Within HSE06 hybrid DFT, Pd on Al's site in YAG (Y3Al5O12) (Ia-3d) (on the 16a site with 6 O neighbours at a mean 1.92 Å) is found to have a d_min(Pd–O), q = +1 of 1.97 Å, a distance of the Pd atom from the lattice site, charge +1 of 0.00 Å, a d_min(Pd–O), q = 0 of 2.01 Å, a distance of the Pd atom from the lattice site, charge 0 of 0.00 Å, a d_min(Pd–O), q = -1 of 2.17 Å and a distance of the Pd atom from the lattice site, charge -1 of 0.00 Å. Within HSE06 hybrid DFT, palladium at the scandium position (Pd_Sc) in cubic scandia (site 8a, first coordination shell 6 × O, average site–O distance 2.12 Å) is found to have a d_min(Pd–O), q = +1 of 2.02 Å, a distance of the Pd atom from the lattice site, charge +1 of 0.00 Å, a d_min(Pd–O), q = 0 of 2.05 Å, a distance of the Pd atom from the lattice site, charge 0 of 0.00 Å, a d_min(Pd–O), q = -1 of 2.24 Å and a distance of the Pd atom from the lattice site, charge -1 of 0.00 Å. Interstitial Pd in cubic SrTiO3 (Pm-3m) was studied in r2SCAN meta-GGA, where its d_min(Pd–O), q = +1 equals 2.13 Å and its d_min(Pd–O), q = 0 equals 2.05 Å. Palladium at the aluminum position (Pd_Al) in rhombohedral LAO (R-3c) was studied in DD-RSH-CAM, where its d_min(Pd–O), q = +1 equals 1.95 Å, its distance of the Pd atom from the lattice site, charge +1 equals 0.00 Å, its d_min(Pd–O), q = 0 equals 1.98 Å, its distance of the Pd atom from the lattice site, charge 0 equals 0.00 Å, its d_min(Pd–O), q = -1 equals 2.10 Å and its distance of the Pd atom from the lattice site, charge -1 equals 0.00 Å.